Computed values

With DD-PBE0 on r2SCAN geometries, we obtain for Cu interstitial in a-Y2O3 (mean over cells' lowest sites) (remark: not checked against measurements; a learned potential made the glass) an E(2+/1+) - E_VBM of 2.51 eV.
With HISS, we obtain for Hg on Ga's site in InGaZnO4 (P2/m) (with its cations ordered, net spin 0 μB at charge +1 and 1 μB at charge 0) (remark: this method missed its lab check) an E(1+/0) - E_VBM of 0.71 eV and a donor ionization energy (1+/0) of 3.33 eV.
Calculations on the vanadium interstitial in c-Si (net spin 3 μB at charge +2 and 4 μB at charge +1) with DD-r2SCAN (remark: this level is far from its measurements) yield an E(2+/1+) - E_VBM of 0.40 eV and an E_CBM - E(2+/1+) of 0.74 eV.
Calculations on Ir interstitial in a-HfSiO4 (mean over cells' lowest sites) with r2SCAN+rVV10 on r2SCAN geometries (remark: not checked against measurements; a learned potential made the glass) yield an E(3+/2+) - E_VBM of 1.29 eV, an E(2+/1+) - E_VBM of 1.59 eV, an E(1+/0) - E_VBM of 2.53 eV and an acceptor ionization energy (0/1-) of 2.67 eV.
With DD-RSH-CAM + a hydrogenic model with r2SCAN's band mass, we obtain for S on N's site in YAl3N4 (Cm) (an ordered alloy, on the 2a site with 4 Al neighbours at a mean 2.02 Å) (remark: this method missed its lab check) an E(1+/0) - E_VBM of 4.23 eV and a donor ionization energy (1+/0) of 0.04 eV.
With rev-vdW-DF2, we obtain for an extra W atom at an in-layer interstitial site of free-standing ML 2H-WSe2 at 4% tensile biaxial strain (remark: such values missed their lab check) an E(1+/0) - E_VBM of 0.19 eV, a donor ionization energy (1+/0) of 0.90 eV and a vacuum-referenced (+1/0) charge transition level of -5.23 eV.
With DD-r2SCAN, we obtain for a P atom occupying an O lattice site (P_O) in monoclinic HfO2 (in its lowest form at each charge) (remark: not checked against measurements) an E(1+/1-) - E_VBM of 3.91 eV, a linear pressure coefficient of ε(+1/-1) − E_VBM of -6 meV/GPa and a d[E_C − ε(+1/-1)]/dP of 14 meV/GPa.
With HSE06, we obtain for a Be atom occupying a Si lattice site (Be_Si) in alpha-N4Si3 (on the 6c site with 4 N neighbours at a mean 1.73 Å) (remark: the host's gap may be too narrow) an acceptor ionization energy (0/1-) of 0.77 eV, an E_CBM - E(0/1-) of 5.37 eV, an E(1-/2-) - E_VBM of 1.63 eV and an E_CBM - E(1-/2-) of 4.50 eV.
Calculations on the N interstitial (N_i) in α-CaF2 with r2SCAN with HSE06 band edges (remark: a lower state may be missing; the guest may have taken a host atom's site; an unsure finite-size correction; the host's gap may be too narrow) yield an E(2-/3-) - E_VBM of 8.20 eV and an E_CBM - E(2-/3-) of 1.24 eV.
With HSE06, we obtain for a vacancy of N in BN (F-43m) (in its lowest form at each charge) (remark: not checked against measurements) an E(1+/0) - E_VBM of 4.64 eV, a linear pressure coefficient of ε(+1/0) − E_VBM of -3 meV/GPa and a d[E_C − ε(+1/0)]/dP of 6 meV/GPa.
With DD-RSH-CAM, we obtain for an Al atom occupying a Zr lattice site (Al_Zr) in orthorhombic ordered Hf0.5Zr0.5O2 (Cmmm) (remark: this method missed its lab check) an E(3+/2+) - E_VBM of 1.25 eV, an E_CBM - E(3+/2+) of 5.20 eV, an E(2+/0) - E_VBM of 1.49 eV, an E_CBM - E(2+/0) of 4.96 eV, an acceptor ionization energy (0/1-) of 1.74 eV and an E_CBM - E(0/1-) of 4.71 eV.
Calculations on Se_S point defect in suspended monolayer GaS with r2SCAN+rVV10 (remark: such values missed their lab check) yield an E(0/2-) - E_VBM of 3.56 eV, an E_CBM - E(0/2-) of -0.76 eV and a vacuum-referenced (0/-2) charge transition level of -2.93 eV.
Calculations on N on O's site next to N on O's site in wurtzite ZnO (P63mc) (in its lowest form at each charge) with HSE06 (remark: the pair may not be bound; its two charges lie on unlike sites or axes; not checked against measurements) yield an E(1-/2-) - E_VBM of 2.30 eV, a linear pressure coefficient of ε(-1/-2) − E_VBM of 11 meV/GPa and a d[E_C − ε(-1/-2)]/dP of 5 meV/GPa.
With DD-RSH-CAM, we obtain for an Al atom occupying a Zr lattice site (Al_Zr) in zircon (O4SiZr) (remark: this method missed its lab check) an E(1+/1-) - E_VBM of 2.11 eV and an E_CBM - E(1+/1-) of 5.86 eV.
Calculations on a Bi atom occupying a Si lattice site (Bi_Si) in sinoite (N2OSi2) with r2SCAN with HSE06 band edges (remark: spin-orbit coupling matters here, and is left out; an unsure finite-size correction; the host's gap may be too narrow; this method missed its lab check) yield an E(1-/4-) - E_VBM of 5.75 eV and an E_CBM - E(1-/4-) of 0.86 eV.
With dielectric-dependent range-separated hybrid r2SCAN, we obtain for Au/arsenene (adatom on a free-standing β-phase monolayer) (remark: such values missed their lab check) an E(1+/0) - E_VBM of 1.06 eV, a donor ionization energy (1+/0) of 2.03 eV, a vacuum-referenced (+1/0) charge transition level of -5.24 eV, an acceptor ionization energy (0/1-) of 2.16 eV, an E_CBM - E(0/1-) of 0.92 eV and a vacuum-referenced (0/-1) charge transition level of -4.13 eV.
With rev-vdW-DF2, we obtain for Zr substituting for N in an isolated β-ZrNCl monolayer (remark: depends on the cell's size; the same atoms are lower as another defect; such values missed their lab check) an acceptor ionization energy (0/1-) of 2.62 eV, an E_CBM - E(0/1-) of -0.71 eV and a vacuum-referenced (0/-1) charge transition level of -4.26 eV.
With rev-vdW-DF2, we obtain for Mn_S in free-standing monolayer 2H-WS2 (remark: such values missed their lab check) an E(1+/0) - E_VBM of -0.10 eV, a donor ionization energy (1+/0) of 1.96 eV, a vacuum-referenced (+1/0) charge transition level of -6.03 eV, an acceptor ionization energy (0/1-) of 1.94 eV, an E_CBM - E(0/1-) of -0.08 eV and a vacuum-referenced (0/-1) charge transition level of -3.99 eV.
With r2SCAN with HSE06 band edges, we obtain for a Mo atom occupying a Si lattice site (Mo_Si) in hafnon (HfO4Si) (remark: less sure for a partly filled d or f shell; the host's gap may be too narrow) an E(1-/3-) - E_VBM of 6.29 eV and an E_CBM - E(1-/3-) of 0.96 eV.
Calculations on a Mg atom occupying an Al lattice site (Mg_Al) in monoclinic ordered Sc0.125Al0.875N (Cm) (an ordered alloy, on the 2a site with 4 N neighbours at a mean 1.91 Å) with HSE06 (remark: the host's gap may be too narrow; not checked against measurements) yield an acceptor ionization energy (0/1-) of 0.79 eV and an E_CBM - E(0/1-) of 4.59 eV.
With HSE06, we obtain for the Mo interstitial (Mo_i) in tetragonal O2Zr (remark: a lower state may be missing; less sure for a partly filled d or f shell; a charge may not be stable; the host's gap may be too narrow; this method missed its lab check) an E(4+/3+) - E_VBM of 2.57 eV, an E_CBM - E(4+/3+) of 3.17 eV, an E(3+/2+) - E_VBM of 2.71 eV and an E_CBM - E(3+/2+) of 3.03 eV.
Calculations on an extra La atom in hydrogenated amorphous silicon carbide (SiC:H) with 42% H (mean over cells' lowest sites) with HSE06 on r2SCAN geometries (remark: not checked against measurements; the glass is a bond-switching model; charge or spin leaves the guest in some cells) yield an E(1+/0) - E_VBM of 2.46 eV.
When Ge (Fd-3m) is measured, the defect level above the valence band is 0.12 eV (for Cr, 300 K, acceptor). Calculations on a substitutional Cr impurity (Cr_Ge) in diamond-cubic Ge (Fd-3m) (in its lowest form at each charge) with HSE06 yield an acceptor ionization energy (0/1-) of 0.39 eV, a linear pressure coefficient of ε(0/-1) − E_VBM of 3 meV/GPa and a d[E_C − ε(0/-1)]/dP of 47 meV/GPa.
Calculations on an As atom occupying a Ga lattice site (As_Ga) in β-Ga2O3 (C2/m) (in its lowest form at each charge) with DD-r2SCAN (remark: its two charges lie on unlike sites or axes; not checked against measurements) yield an E(2+/0) - E_VBM of 4.03 eV, a linear pressure coefficient of ε(+2/0) − E_VBM of 26 meV/GPa and a d[E_C − ε(+2/0)]/dP of 19 meV/GPa.
With r2SCAN+rVV10, we obtain for Ag_Sn point defect in suspended monolayer SnO (remark: such values missed their lab check) an E(1-/2-) - E_VBM of 3.72 eV, an E_CBM - E(1-/2-) of -0.30 eV and a vacuum-referenced (-1/-2) charge transition level of -2.13 eV.
Calculations on a Cu atom occupying a Mg lattice site (Cu_Mg) in Al2MgO4 spinel (Fd-3m) with HSE06 (remark: less sure for a partly filled d or f shell; the host's gap may be too narrow; this method missed its lab check) yield an E(1+/0) - E_VBM of 0.96 eV, a donor ionization energy (1+/0) of 6.22 eV, an acceptor ionization energy (0/1-) of 4.11 eV and an E_CBM - E(0/1-) of 3.07 eV.
With r2SCAN with HSE06 band edges, we obtain for the As interstitial (As_i) in alpha-Al2O3 (remark: a lower state may be missing; the host's gap may be too narrow) an E(1+/1-) - E_VBM of 5.80 eV and an E_CBM - E(1+/1-) of 2.30 eV.
With HSE06, we obtain for a Mn atom occupying a Ti lattice site (Mn_Ti) in anatase (O2Ti) (remark: less sure for a partly filled d or f shell; the host's gap is unsure; this method missed its lab check) an E(1+/0) - E_VBM of 0.73 eV, a donor ionization energy (1+/0) of 2.95 eV, an acceptor ionization energy (0/1-) of 2.28 eV and an E_CBM - E(0/1-) of 1.40 eV.
Calculations on Si on W's site in free-standing monolayer WSi2N4 with r2SCAN+rVV10 with spin–orbit coupling (remark: such values missed their lab check) yield an E(1-/2-) - E_VBM of 1.80 eV, an E_CBM - E(1-/2-) of 0.43 eV and a vacuum-referenced (-1/-2) charge transition level of -3.42 eV.
Calculations on Fe substituting for Hf in free-standing monolayer 1T-HfS2 with HSE06 (remark: such values missed their lab check) yield an E(1+/0) - E_VBM of 0.16 eV, a donor ionization energy (1+/0) of 2.02 eV, a vacuum-referenced (+1/0) charge transition level of -6.90 eV, an acceptor ionization energy (0/1-) of 0.50 eV, an E_CBM - E(0/1-) of 1.68 eV and a vacuum-referenced (0/-1) charge transition level of -6.56 eV.
Calculations on B on Be's site in wurtzite BeO (P63mc) with r2SCAN with HSE06 band edges (remark: the host's gap may be too narrow; this method missed its lab check) yield an E(1+/1-) - E_VBM of 7.53 eV and an E_CBM - E(1+/1-) of 2.04 eV.
Calculations on C_Se point defect in suspended monolayer GaSe with dielectric-dependent range-separated hybrid r2SCAN (remark: the defect holds the carrier little better than the perfect sheet does; such values missed their lab check) yield an E(2+/1+) - E_VBM of -0.06 eV, an E_CBM - E(2+/1+) of 3.80 eV, a vacuum-referenced (+2/+1) charge transition level of -6.85 eV, an E(1-/2-) - E_VBM of 3.80 eV, an E_CBM - E(1-/2-) of -0.06 eV and a vacuum-referenced (-1/-2) charge transition level of -3.00 eV.